First-principles data

compound & space group & system & theory & result \\
\hline
GaAlP2 & R-3m & +1% biaxial strain in the (0001) plane & SOGGA & strain-induced change in total energy 2.128 meV atom⁻¹; average in-plane stress (tensile positive) 1.750 GPa \\
CuCd2GaSe4 & I-4 & -3.6% biaxial strain in the (110) plane, other dimensions held & SevenNet-l3i5 (machine-learned potential) & strain-induced change in total energy 26.06 meV atom⁻¹; average in-plane stress (tensile positive) -4.788 GPa \\
3R-WS$_2$ & - & shear strain of +3% between the [1$\bar{1}$00] and [11$\bar{2}$0] directions & rev-vdW-DF2 & strain-induced change in total energy 4.787 meV atom⁻¹; stress in shear 2.843 GPa \\
KGeO$_6$I & P312 & -1.2% strain applied along the [1$\bar{1}$00] axis & OFR2 & strain-induced change in total energy 0.992 meV atom⁻¹; uniaxial normal stress (compression negative) -1.764 GPa \\
AlSCl & P3m1 & +1% strain applied along the [1$\bar{1}$00] axis & LDA & strain-induced change in total energy 0.385 meV atom⁻¹; uniaxial normal stress (compression negative) 0.814 GPa \\
ordered Mg$_{0.5}$Zn$_{0.5}$Se & R$\bar{3}$m & under biaxial strain of -1.2% in the (10$\bar{1}$0) plane & PBEsol & strain-induced change in total energy 2.716 meV atom⁻¹; average in-plane stress (tensile positive) -1.694 GPa \\
InTaO4 & C2/m & +1.5% uniaxial strain along [010], other dimensions held & PET-MAD-S 1.6 (machine-learned potential) & strain-induced change in total energy 3.014 meV atom⁻¹; uniaxial normal stress (compression negative) 4.478 GPa \\
K$_2$TlTaSe$_4$ & I$\bar{4}$2m & under biaxial strain of -1.2% in the (001) plane & PET-OMat-S (machine-learned potential) & strain-induced change in total energy 1.092 meV atom⁻¹; average in-plane stress (tensile positive) -0.447 GPa \\